When a (11-20)-oriented NiAs-type TiSe surface (5.0 Å slab) is calculated with DFT (r2SCAN), the work function Φ is 3.85 eV.
When a (100)-oriented Ni2CoMn surface in I4/mmm (3.5 Å slab) is calculated with DFT (LDA), the work function Φ is 4.37 eV.
We ran BEEF-vdW on the (100) surface of CoPdSi in P4/nmm (3.5 Å film) and found that its work function Φ is 4.91 eV.
We ran DFT (r2SCAN) on a (11-20)-oriented Ru3V2Ge2 surface in R3m (6.2 Å slab) and found that its work function Φ is 4.56 eV.
We ran hybrid DFT (HSE06) on the (110) surface of Fe5Sn in C2/m (14.2 Å film) and found that its work function Φ is 3.52 eV.
We ran r2SCAN+SOC on a (110)-oriented Mo5V4 surface in I4/mmm (12.9 Å slab) and found that its work function Φ is 4.65 eV.
When a (10-10)-oriented Ga3MnLa3Ge2 surface in P-62m (12.4 Å slab) is calculated with DFT (PBEsol) (remark: not the ground state), the work function Φ is 2.81 eV.
When a (110)-oriented RhMnTiGe surface in F-43m (8.4 Å slab) is calculated with hybrid DFT (HSE06) (remark: doubtful), the work function Φ is 4.54 eV.
We ran r2SCAN+SOC on an atomically thin sheet of GaNi3Te2 and found that its work function Φ is 4.36 eV.
When a (100)-oriented In2AuBaGe surface in I4mm (4.7 Å slab) is calculated with DFT (r2SCAN), the work function Φ is 3.63 eV.
When a (110)-oriented Co3Ti2Y surface in P4/mmm (8.4 Å slab) is calculated with DFT (PBEsol), the work function Φ is 3.71 eV.
When a (10-10)-oriented Mg2Ge surface in P-62m (12.3 Å slab) is calculated with DFT (PBEsol), the work function Φ is 3.67 eV.